Simulation summary

Within MACE-MPA-0+D3(BJ) (machine-learned potential), Si(B) in zircon-type BTaO4 (1 in 6) is found to have a substitution energy of 0.4 eV.
P(Si) (site 2 of 5) in orthorhombic GeSi5 [Pmma] (1 in 40) was studied in DFT-PBEsol, where its substitution energy equals 0.2 eV.
Within DFT (LDA), Ga(Sn) in diamond cubic tin (1 in 32) (remark: doubtful) is found to have a substitution energy of 0.0 eV.
Within DFT-PBEsol, K(Ca) (site 2 of 2) in orthorhombic ordered Ba0.5Sr0.5CaSn [Pmn21] (1 in 8) is found to have a substitution energy of 1.5 eV.
Within WC, Ga(Ge) in orthorhombic ordered TiSi0.75Ge0.25 [Fmmm] (1 in 4) (remark: doubtful: it includes the strain energy of another functional's geometry) is found to have a substitution energy of 0.0 eV.
Zn(Mg) in cubic LiMgPtSn [F-43m] (1 in 8) was studied in DFT-PBEsol, where its substitution energy equals 0.6 eV.
Within PET-OMAD-S (machine-learned potential), Bi(Te) in wurtzite beryllium telluride (1 in 18) is found to have a substitution energy of 2.2 eV.
Sb(Sn) (site 2 of 2) in monoclinic ordered Sn0.2Si0.3Ge0.5 [Cm] (1 in 6) was studied in MACE-MPA-0 (machine-learned potential), where its substitution energy equals 0.2 eV.
Within DFT-PBEsol, Sb(Te) (site 2 of 2) in monoclinic tellurium (Te) [C2] (under +1.5% of biaxial strain in the (11-20) plane, 1 in 24) (remark: doubtful: it includes the strain energy of another functional's geometry) is found to have a substitution energy of 0.1 eV.
Within SevenNet-0 (machine-learned potential), Sn substituting for Nb (next to 3 C and 3 N) in TaNb2CN2 [P3m1] (1 in 8) is found to have a substitution energy of 3.7 eV.
Within PET-OMat-S (machine-learned potential), P(Te) (site 3 of 3) in trigonal ordered MoSe0.5Te1.5 [P3m1] (1 in 12) (remark: doubtful: it includes the strain energy of another functional's geometry) is found to have a substitution energy of 0.4 eV.
Co(Si) (next to 1 Ge and 3 Si) in trigonal GeSi2 [P-3m1] (under -1.2% of biaxial strain in the (0001) plane ({111} on the underlying cubic axes), 1 in 36) was studied in SevenNet-0 (machine-learned potential), where its substitution energy equals 0.6 eV.
As(Si) (site 2 of 2) in silicon-XII (1 in 32) was studied in DFT-r2SCAN (remark: doubtful), where its substitution energy equals 0.5 eV.
Bi substituting for Sn in TiSn2Se6 [P-3m1] (1 in 8) was studied in PBE+D3(BJ), where its substitution energy equals 1.0 eV.
Within DFT-PBEsol, Bi(Te) in trigonal PtSeTe [P3m1] (1 in 9) is found to have a substitution energy of 0.1 eV.
C substituting for N (site 3 of 8) in Si5GeN8 [Pm] (1 in 16) was studied in DFT-PBE, where its substitution energy equals 3.1 eV.